{"compound": "LiCrSi2O6 pyroxene", "space_group": "C2/c, monoclinic", "method": "r²SCAN+U", "magnetic moment per atom [μB/atom]": 0.00}
{"compound": "triclinic CuS2O6F2", "space_group": "P-1, triclinic", "method": "r²SCAN+rVV10", "magnetic moment per atom [μB/atom]": 0.00}